First-principles data

ThReB4 (Cmmm), (110) surface by r2SCAN+rVV10 => WF 3.90 eV
Sc2Ni2In intermetallic (P4/mbm), (201) slab, NM calculation by r2SCAN => WF 3.80 eV
La3Zn4Ga4 intermetallic (Immm), (101) slab by r2SCAN => WF 2.89 eV
Li2ZnGe (F-43m), (110) surface by r2SCAN+rVV10 => WF 2.79 eV
Zr5TiN6 (zirconium titanium nitride) (P6_3/mcm), (11-22) slab by r2SCAN => WF 3.61 eV
SrCu3Si2 (strontium copper silicide) (C2/m), (201) slab by r2SCAN => WF 3.22 eV
Ti4MoTe4 (titanium molybdenum telluride) (I4/m), (130) slab by PBEsol => WF 3.67 eV
LiPt2 intermetallic (Fd-3m), (100) slab by r2SCAN => WF 4.86 eV
Ti4GeSi7 (P-1), (010) slab by r2SCAN => WF 4.18 eV
InRuO4 (indium ruthenium oxide) (I4_1md), (100) slab by r2SCAN => WF 6.29 eV
LiLaBi2 (P4/nmm), (111) surface by r2SCAN+rVV10 => WF 3.56 eV
Sr2CuN2 (strontium copper nitride) (I4/mmm), (211) slab by r2SCAN+rVV10 => WF 2.40 eV
CaCu4P2 (calcium copper phosphide) (P4_2/mnm), (201) slab by r2SCAN => WF 4.18 eV
Pd9ZnSb2 (palladium zinc antimonide) (P4/mmm), (111) slab by PBEsol => WF 4.61 eV
ScNiSi (scandium nickel silicide) (Pnma), (101) slab, NM calculation by r2SCAN => WF 3.34 eV
Ti3MoIr intermetallic (I4mm), (110) slab by r2SCAN => WF 4.39 eV
Li7In2 (P-3m1), (0001) surface by r2SCAN => WF 2.94 eV
Sc3SbS (Pnma), (110) slab by r2SCAN+rVV10 => WF 3.39 eV
Y2InGe2 (yttrium indium germanide) (Cmmm), (150) slab by r2SCAN => WF 3.69 eV
Eu3HgO (europium mercury oxide) (Pm-3m), (211) slab by r2SCAN => WF 2.51 eV
Y2TlPb3 intermetallic (Cmmm), (151) slab by r2SCAN => WF 3.60 eV
Th3Cu4P4O2 (I4/mmm), (001) surface by r2SCAN => WF 2.17 eV
Zn3Sb2 (P42/nmc), (001) surface by r2SCAN+rVV10 => WF 4.42 eV
As3Te4 (R-3m), (10-17) slab by r2SCAN+rVV10 => WF 4.49 eV
CoAl4 intermetallic (Imma), (011) slab, NM calculation by r2SCAN => WF 3.83 eV
chromium monogermanide (CrGe) (P2_13), (210) slab by r2SCAN => WF 4.54 eV
Hf5NiSn3 intermetallic (P6_3/mcm), (11-20) slab, NM calculation by LDA => WF 4.42 eV
TiSBr (Pmmn), (012) slab by r2SCAN+rVV10 => WF 4.93 eV
Ti2ZnAl intermetallic (P4/mmm), (110) slab by PBEsol => WF 4.03 eV
ZrIrSi (zirconium iridium silicide) (Pnma), (112) slab by r2SCAN => WF 4.23 eV
YRhSn intermetallic (P-62m), (30-32) slab by r2SCAN => WF 3.85 eV
CaNi2Si2 (calcium nickel silicide) (I4/mmm), (001) slab, NM calculation by r2SCAN => WF 2.30 eV